Calculated properties

DFT-LDA run on K2TeCl6 (Fm-3m, No. 225) (remark: doubtful) finished: hole mass (harmonic mean over directions) = 1.366 m_e
DFT-LDA run on ordered Cs0.5Rb0.5AuTe (Pmm2, No. 25), 1 + 1 superlattice (remark: doubtful) finished: hole mass (harmonic mean over directions) = 0.340 m_e